DFT results

| crystal | symmetry | system | expt. | theory | remark | result |
|---|---|---|---|---|---|---|
| GeTiO3 | R-3 | - | - | r2SCAN | - | calculated bandgap 1.36 eV |
| rhombohedral aluminum carbide | R-3m | - | a = 3.33, c = 24.89 Å (9R, X-ray diffraction) | r2SCAN | - | unit-cell parameter a 3.334 Å; cell parameter along the c axis 24.92 Å |
| FeNiAs4 (11-20) | R-3m | 4.1 Å film | - | PBEsol | doubtful | surface energy γ 0.72 J m-2 |
| fcc cobalt (110) | - | 8.7 Å film | - | PBE | - | density of states within about 0.2 eV of the Fermi energy 1.167 states/eV per atom; spin polarisation near the Fermi level -73.02 %; max. atomic spin moment ms 1.849 μ_B |